Simulation summary

Within BLYP, zinc-blende cadmium selenide (F-43m, cubic) (-3% biaxial strain in the (110) plane) is found to have a lowest optical phonon at the zone centre (negative if imaginary) of 149.8 cm⁻¹.